According to the study of adsorption in HSE06+D4 (starting from r2SCAN's structures), a (001)-oriented tetragonal Sc2Hf3C2N3 surface (I4/mmm) has a ΔE_H* (HSE06+D4) of 0.10 eV.

At the r2SCAN+rVV10 level, bixbyite indium oxide (Ia-3) shows a bulk modulus B of 174 GPa. When it is measured, the bulk modulus is 178.9 GPa (cubic).

According to HSE06 hybrid DFT, rhombohedral GaSCl (R3m) has a calculated minimum direct band gap of 3.92 eV.

At the r2SCAN meta-GGA level, CuGa3P2Se2 (P-4m2) shows a calculated bandgap energy of 0.85 eV.